{"formula": "ScMgPd4Ga2", "sg": "R-3m", "xc": "r²SCAN", "real dielectric function ε1(633 nm)": -0.48, "ε″(633 nm)": 11}
{"formula": "Sc2Zn5Al", "sg": "Amm2", "xc": "r²SCAN", "real dielectric function ε1(633 nm)": -8.6, "ε″(633 nm)": 18}